## hexagonal lanthanum sesquioxide (P-3m1, No. 164), Ti_La, net spin 1 μB at charge 0 and 0 μB at charge -1, in a metastable form at charge 0
DD-r2SCAN + one-dimensional multiphonon theory with HSE06 coupling results
remark: the spin is unsure; a lower electronic state was found; one vibration describes it poorly; such values missed their lab check badly, and real capture can be far faster
direct multiphonon capture cross-section at 300 K (electron capture at charge 0): 2.7e-17 cm²

## reconstructed clean β-Si3N4(0001) surface after adsorption of 6.0 HF molecules per nm², 1.50 nm² cell
r2SCAN+rVV10 results
remark: a rebuilt layer, which a real surface needn't reach; from a provisional projection
mean H-N ICOHP (added H bonded to 1 N): -8.68 eV
mean H-N bond order ICOBI (added H bonded to 1 N): 0.84

## the gas-phase reaction WF6 + Si(NH2)(OSiH3)3 → W(NH2)F5 + SiF(OSiH3)3, second reactant: a molecular model of an amino group on oxide; surface modeled: silicon oxynitride
ωB97M-V//ωB97X-D3(BJ) results
remark: not checked against measurements
reaction enthalpy at 298 K: -34.8 kJ/mol
Gibbs energy of reaction at 100 °C and 1 bar: -36.1 kJ/mol
Gibbs energy of reaction at 200 °C and 1 bar: -36.3 kJ/mol
Gibbs energy of reaction at 300 °C and 1 bar: -36.3 kJ/mol
Gibbs energy of reaction at 400 °C and 1 bar: -36.4 kJ/mol

## In4AsP3 (P-43m), interstitial Ag, an ordered alloy, with the pure elements as reservoirs
HSE06 results
remark: a lower state may be missing; not checked against measurements
formation energy with Fermi level in mid gap: 1.11 eV
most stable charge with Fermi level in mid gap: 1 e
formation energy with Fermi level at valence band top (charge +1): 0.54 eV